{"compound": "cubic ordered SrTe0.25Se0.75", "space_group": "Pm-3m", "method": "rSCAN", "remark": "doubtful: it includes the strain energy of another functional's geometry", "SrTe–SrSe mixing energy (Fm-3m endmembers as reference) [meV per atom]": 34.41}